Computed values

| Crystal | System | Method | Remark | log10 of the uptake rate ratio of Ru(0001) to HfO₂ at 150 °C | log10 of the uptake rate ratio of Ru(0001) to HfO₂ at 250 °C | log10 of the uptake rate ratio of Ru(0001) to HfO₂ at 350 °C |
|---|---|---|---|---|---|---|
| bare Ru(0001) versus amorphous HfO2 with 6.7 OH per nm² | initial uptake of dicarbonyl(cyclopentadienyl)(ethyl)ruthenium with no inhibitor, precursor at 10 Pa | transition-state theory on optB88-vdW//r2SCAN+rVV10 (no better than guessing on published processes) | r2SCAN+rVV10 missed its lab check on sticking probabilities; first steps on ideal surfaces, not a film's selectivity; one patch of a glass that a learned potential made; this approach missed its lab check on selectivity; uptake on HfO2 may be too high; uptake on Ru(0001) may be too high | 8.5 | 8.0 | 7.7 |